Computed values

Q: What does GGA-PBE give for CrNbS4 [Cm] (remark: doubtful: it includes the strain energy of another functional's geometry)?
A: The ΔEf is -0.83 eV per atom.